## Ca1 Li1 S4 U1 [#74]
r²SCAN+rVV10 shifted to the HSE06 gap results
index of refraction along a at a wavelength of 589 nm: 2.21
index of refraction for b-polarized light (589 nm): 2.44
refractive index nc at 589 nm: 2.46

## Ag4 S4 Zr1 [#121]
r²SCAN shifted to the HSE06 gap results
index of refraction at 589 nm for light polarized perpendicular to the c-axis: 2.70
refractive index nc at 589 nm: 2.63

## Cs1 Gd1 Te2 [#166]
r²SCAN+rVV10 shifted to the HSE06 gap results
index of refraction at 589 nm for light polarized perpendicular to the c-axis: 2.92
refractive index nc at 589 nm: 2.65

## Cl5 In4 Tl1 [#87]
r²SCAN+rVV10 shifted to the HSE06 gap results
index of refraction at 589 nm for light polarized perpendicular to the c-axis: 2.62
refractive index nc at 589 nm: 2.64

## B1 Cl4 Tl1 [#114]
r²SCAN shifted to the HSE06 gap+SOC results
index of refraction at 589 nm for light polarized perpendicular to the c-axis: 1.85
refractive index nc at 589 nm: 1.88

## Ba3NiSb2O9 [P-3m1]
r²SCAN+U shifted to the HSE06 gap results
index of refraction at 589 nm for light polarized perpendicular to the c-axis: 2.12
refractive index nc at 589 nm: 2.15

## Li6V2OF11 [P1]
r²SCAN+U shifted to the HSE06 gap results
real part of the refractive index at 589 nm with the electric field 33° off the b axis: 1.53
index of refraction at 5° to the a-axis for a wavelength of 589 nm: 1.54
principal index of refraction at λ = 589 nm with vibration direction 36° from c: 1.98

## C₆H₁₁Cd₂Cl₅N₂O₃ [#2]
r²SCAN+rVV10 shifted to the HSE06 gap results
index of refraction at 41° to the a-axis for a wavelength of 589 nm: 1.69
principal index of refraction at λ = 589 nm with vibration direction 37° from c: 1.74
real part of the refractive index at 589 nm with the electric field 24° off the b axis: 1.78